DFT results

gaseous Ir(PF3)4⁺, singlet, cation of: tetrakis(trifluorophosphine)iridium / ωB97X-D3(BJ) / Hirshfeld charge of the iridium atom -0.19 e / Hirshfeld charge on each trifluorophosphine ligand 0.30 e
gaseous IrCp(py), name: (cyclopentadienyl)(pyridine)iridium / ωB97X-D3(BJ) / Hirshfeld charge of the iridium atom 0.16 e / charge on the Cp moiety from Hirshfeld population analysis 0.02 e / Hirshfeld charge on the pyridine ligand -0.18 e
gaseous IrCl2, name: iridium dichloride / ωB97X-D3(BJ) / Hirshfeld charge of the iridium atom 0.27 e / per-atom Cl Hirshfeld charge -0.14 e / Hirshfeld Nα − Nβ for the Ir atom 2.40 / Hirshfeld spin population per Cl atom 0.30
gaseous IrOBr3, name: tribromooxoiridium / ωB97X-D3(BJ) / Hirshfeld charge of the iridium atom 0.42 e / Hirshfeld charge of the oxygen atom -0.19 e / per-atom Br Hirshfeld charge -0.08 e